Simulation summary

## RbErZnTe3 (rubidium erbium zinc telluride) (#63)
DFT-HSE06 results
remark: 4f levels left out
calculated electronic band gap: 2.1 eV

## K2ZrF6 (potassium zirconium fluoride) (#63)
DFT-HSE06 results
calculated smallest direct band-gap energy Eg,dir: 8.26 eV
calculated Eg^SOC: 8.23 eV